First-principles data

At the hybrid DFT (HSE06) level, a (1 1 1)-oriented surface of Sc2CrH6 in Fm-3m (film thickness 15.0 Å) shows an ionisation energy of 3.54 eV.
At the DFT-PBEsol level, a (10-10)-oriented surface of D019 Fe3Ge in P6_3/mmc (film thickness 4.4 Å) shows a surface formation energy of 1.72 J m-2.
At the optPBE-vdW level, GaAl6N7 in Imm2 shows a formation energy from the elements of -1.43 eV per atom.
According to DFT-PBEsol, Sr4Zn3F14 in P-62m (remark: doubtful) has a reciprocal of the direction-averaged inverse hole effective mass of 5.201 m₀.
At the hybrid DFT (HSE06) level, the Mg_Mn defect (6-fold site) in Cr3Mn3Te8 in R-3m (on 1 of 6 sublattice sites) shows a net spin magnetic moment per cell of 41 Bohr magnetons and a maximum site-projected spin moment of 4.538 Bohr magnetons.
At the r²SCAN+rVV10 level, Pb4SnS5 in C2/m shows a calculated direct gap Eg,dir of 0.290 eV.
At the DFT (LDA) level, the (11-20) surface of Cs3GaF6 in R-3 (10.1 Å film) (remark: doubtful: the cells may differ in a second way, such as a distortion that only some of them made, so their differences needn't come from the stated change) shows a conduction band minimum below the vacuum level of 2.04 eV.
According to hybrid DFT (HSE06), a (001) film of ThN (about 13 Å thick) has a calculated band-gap energy of 0.00 eV.
When Ni (Fm-3m) is measured, the saturation moment per atom is 0.61 μB (fcc, 298 K). At the DFT (r2SCAN) level, Ni (nickel) shows a magnetic moment per atom of 0.76 Bohr magnetons per atom.
At the DFT-PBEsol level, the Ta_W defect (next to 8 W) in W3Mo in Fm-3m (on 1 of 24 sublattice sites) (remark: doubtful) shows a near-Fermi-level density of states (DOS, window half-width ≈ 0.4 eV) of 0.537 states/eV per atom.
At the hybrid DFT (HSE06) level, Ga7P3As4 in R3 shows a calculated widest gap in the density of states around EF of 1.970 eV and a calculated HOMO-LUMO gap of 1.970 eV.
At the r²SCAN+SOC level, the Zr_W defect in TiWP2 in P-3m1 (on 1 of 9 sublattice sites) shows a near-Fermi-level density of states (DOS, window half-width ≈ 0.4 eV) of 0.480 states/eV per atom.
According to GFN1-xTB (tight binding), Sn5Si4Ge in Cm has an average volume per atom of 27.2 Å³/atom.
According to DFT-PBEsol, Ir2CoNiRh2Al8 in Imm2 has a near-Fermi-level density of states (DOS, window half-width ≈ 0.4 eV) of 0.413 states/eV per atom and a ΔH_mix relative to IrCoRhAl4 (Amm2) and IrNiRhAl4 (Amm2) of 0.649 meV/atom.
According to optB86b-vdW, Cu4SnGeTe6 in Cm has a near-Fermi-level density of states (DOS, window half-width ≈ 0.4 eV) of 0.240 states/eV per atom.
At the DFT (LDA) level, Ti2Ni3CuAl2 in P3m1 shows a near-Fermi-level density of states (DOS, window half-width ≈ 0.4 eV) of 0.622 states/eV per atom.
At the DFT (r2SCAN) level, a (100) thin film of Pt2Ag5 (approx. thickness: 9 Å, orientation: {310} (parent cubic basis), substitution: Hg for outermost Ag) (remark: doubtful) shows a near-Fermi-level density of states (DOS, window half-width ≈ 0.2 eV) of 0.401 states/eV per atom.
At the hybrid DFT (HSE06) level, La2MnNiO6 in P21/c shows an average volume per atom of 11.6 Å³/atom.
At the hybrid DFT (HSE06) level, a (1 0 0)-oriented surface of Cd5Se3Te2 in I-4m2 (film thickness 4.4 Å) shows an ionisation energy of 5.96 eV.
At the hybrid DFT (HSE06) level, Ti2TaNbAl12 in P4/mmm shows a B0 of 126 GPa.
At the r²SCAN+D4 level, a (1 0 0)-oriented surface of BaSr2O3 in Immm (film thickness 9.2 Å) shows a conduction band minimum below the vacuum level of 0.99 eV.
According to DFT (r2SCAN), the neutral V_Ag defect (6-fold site) in SrAg5 in F-43m (supercell size: 24 atoms) has a near-Fermi-level density of states (DOS, window half-width ≈ 0.4 eV) of 0.365 states/eV per atom.
At the DFT-PBEsol level, the neutral V_Ba defect (site 1 of 2) in 4H hexagonal perovskite BaCrO3 (supercell size: 40 atoms) (remark: not the ground state) shows an average outward displacement of the defect's nearest neighbors of 0.023 Å and a maximum host-atom displacement of 0.126 Å.
According to DFT (r2SCAN), a (1 1 0)-oriented surface of Sc5ZrRh4 in P4/mmm (film thickness 9.0 Å) has a surface formation energy of 1.61 J m-2.